Calculated properties

According to DFT (LDA), Hg3ZnTe4 (P-4m2) (+2.4% biaxial strain in the (001) plane) has an E(ε) − E(0) of 4.994 meV per atom and an average in-plane stress (tensile positive) of 1.005 GPa.

According to Vashishta (force field), alpha-quartz SiO2 (P3221) (+1.6% biaxial strain in the (0001) plane, other dimensions held) has an E(ε) − E(0) of 1.726 meV per atom and an average in-plane stress (tensile positive) of 1.325 GPa.

According to PET-OMat-S (machine-learned potential), chalcopyrite ZnSiAs2 (I-42d) (-2% biaxial strain in the (001) plane) has an E(ε) − E(0) of 6.409 meV per atom and an average in-plane stress (tensile positive) of -2.368 GPa.

According to PET-MAD-S 1.6 (machine-learned potential), Na₅InSe₂S₂ (#4) (+0.5% uniaxial strain along [001]) has an E(ε) − E(0) of 0.038 meV per atom and a stress along the uniaxial loading direction (positive for tension) of 0.102 GPa.

According to PET-OMAD-S+D3(BJ) (machine-learned potential), LaYGeI₂ (#160) (+1% biaxial strain in the (0001) plane) has an E(ε) − E(0) of 1.135 meV per atom and an average in-plane stress (tensile positive) of 0.565 GPa.

According to MEAM (force field), FeCoNi (#156) (-1.5% uniaxial strain along [0001]) has an E(ε) − E(0) of 2.145 meV per atom and a stress along the uniaxial loading direction (positive for tension) of -4.016 GPa.

According to SevenNet-l3i5 (machine-learned potential), ZrTi2V2N5 (Immm) (-0.5% biaxial strain in the (001) plane) has an E(ε) − E(0) of 0.667 meV per atom and an average in-plane stress (tensile positive) of -2.263 GPa.

At the RPBE level, zinc-blende ZnO (-3% uniaxial strain along [111]) shows an E(ε) − E(0) of 4.766 meV per atom and a stress along the uniaxial loading direction (positive for tension) of -4.511 GPa.

At the DFT-PBE level, ScBi₂GaO₆ (#146) (-1.5% uniaxial strain along [0001], other dimensions held) shows an E(ε) − E(0) of 1.438 meV per atom and a stress along the uniaxial loading direction (positive for tension) of -2.299 GPa.

At the DFT-PBE level, Sc2InGaO6 (R3) (-0.75% uniaxial strain along [11-20]) shows an E(ε) − E(0) of 0.458 meV per atom and a stress along the uniaxial loading direction (positive for tension) of -1.505 GPa.

According to PET-OMAD-S (machine-learned potential), HfNbO4 (I41/amd) (+1.5% biaxial strain in the (100) plane) has an E(ε) − E(0) of 8.299 meV per atom and an average in-plane stress (tensile positive) of 8.437 GPa.

At the MACE-MPA-0 (machine-learned potential) level, SrRuO3 (I4/mcm) (+2.4% biaxial strain in the (001) plane, other dimensions held) shows an E(ε) − E(0) of 14.45 meV per atom and an average in-plane stress (tensile positive) of 7.271 GPa.